First-principles data

α-quartz SiO2(10-10) with 7.6 vicinal silanols per nm², after replacing 0.8 OH per nm² by Cl, periodic surface cell, 1.31 nm² in area by r2SCAN+rVV10 → mean Bader charge before the modification (surface Si bonded to 1 Cl of the added atoms) 3.36 e, mean Bader charge after the modification (surface Si bonded to 1 Cl of the added atoms) 3.30 e, mean length of the intact back bonds to O before the modification (surface Si bonded to 1 Cl of the added atoms) 1.612 Å, mean length of the intact back bonds to O after the modification (surface Si bonded to 1 Cl of the added atoms) 1.604 Å
layered hexagonal (held flat) ZnO with Se on 2.08% of the anion sites, stress-free, Zn48O47Se cell by LDA (remark: not checked against measurements) → energy relative to the wurtzite phase 134.3 meV per formula unit
beta-ZrF₄ (100), ligand transfer F* + In(CH3)3 → CH3* + InF(CH3)2, which hands CH3 to a top Zr atom (originally bonded to 6 F), periodic surface cell, 1.54 nm² in area by HSE06-D3(BJ)//r2SCAN+rVV10 (remark: not checked against measurements) → energy of the most strongly bound state found (relative to the separated reactants) -1.37 eV, reaction energy (from the most strongly bound state found to the separated products) 2.41 eV
WSi₂ (space group I4/mmm), vacancy-mediated migration of hafnium, substitutional on the W site, paired with V_W by optB86b-vdW on r2SCAN geometries (remark: the same calculation in r2SCAN missed its lab check; may not be converged with the cell's size; an upper bound) → activation energy of diffusion at a fixed vacancy concentration 6.41 eV